First-principles data

PBEsol predicts that BeZn₂SeTe₂ (P3m1) has a volume of 24.0 A^3/atom. HSE06 gives the (10-10) surface of Zr2Si (P-62m) (6.3 Å film) a DOS near E_F (about ±0.2 eV) of 1.075 states/eV per atom. PBEsol gives a (001)-cut slab of ZrNb₂Mo₂ (~9 Å thick, indexed on the ordered crystal's axes) a DOS near E_F (about ±0.2 eV) of 1.148 states/eV per atom. r²SCAN predicts that MgCuSTe (Cc) (remark: doubtful: it includes the strain energy of another functional's geometry) has a ΔH_f of -0.64 eV per atom. PET-OMat-S (machine-learned potential) predicts that the (001) surface of In2BiTe (Cmcm) (9.2 Å film) has a γ_surf of 0.18 J m⁻². HSE06 predicts that a neutral Ga_{Zr} center in Zr₂GaSb₃ (P-4m2) (24-atom cell, chemical potentials of the pure elements) (remark: doubtful: it includes the strain energy of another functional's geometry) has a formation energy of 3.70 eV. PBEsol+DMFT gives BaNiGe2 (P21/m) a largest paramagnetic-state d-shell local moment at long times of 0.068 μB, a maximum short-time (τ = 0) d-shell moment of 0.988 μB and a mass enhancement factor of 1.137. PBEsol predicts that a Ga_{In} center (6-fold site) in In₇Sn₃ (P6₃mc) (substituted fraction x = 1/28) has a ΔE_sub of -0.07 eV.